1. rhombohedral MgIr<sub>2</sub>Zn<sub>6</sub> (R-3m), (11-20) facet, slab thickness = 3.6 Å: hybrid DFT (HSE06) (remark: doubtful: it includes the strain energy of another functional's geometry) surface energy 1.09 J/m²
2. monoclinic LiAuP<sub>2</sub> (C2/m), (010) facet, slab thickness = 4.8 Å: TM ionization energy 4.60 eV